Computed values

Mn3Al5 in P4/mmm, No. 123 | DFT-LDA | DOS within ~0.2 eV of E_F 0.831 states/eV per atom | electron spin polarization in an energy window around E_F -73.58 % | largest local spin magnetic moment μ_spin 1.263 μ_B
FrAgSnCl2F4 in C2, No. 5, (001) in-plane biaxial strain of +0.8% | r²SCAN | ΔE vs. the undeformed cell 0.288 meV/atom | mean in-plane stress σ_∥ (positive = tensile) 0.230 GPa
nickel digermanide in C2/m, No. 12, +3% uniaxial deformation along [100] | r²SCAN | volume per atom 15.2 Å^3/atom
AgAlS2 in Pna21, +1.5% uniaxial strain along [001] | optB88-vdW | m_e* 0.22 m0